First-principles data

crystal; space group; system; method; remark; relaxed ΔW_sep per Y atom (bulk-to-surface E_seg, negative if embrittling) [eV]; relative change in relaxed cleavage energy compared with the pristine crystal [%]
Ir; Fm-3m; cleavage through a sheet of Y on Ir sites in the (111) plane, 3.91 Y per nm² or 1 per 4 primitive cells of the plane, neutral cell, cut between atomic planes 2.22 Å apart; r²SCAN; this method missed its lab check; -1.84; -22.9